Task: estimate the DFT (LDA) result for Ge3C2 (Cm).
Answer: mean distance from C to its 4 nearest neighbours 1.909 Å

Q: What does DFT-r2SCAN give for Si2C (disilicon carbide) (C222_1, no. 20)?
A: The mean distance from C to its 4 nearest neighbours is 1.942 Å.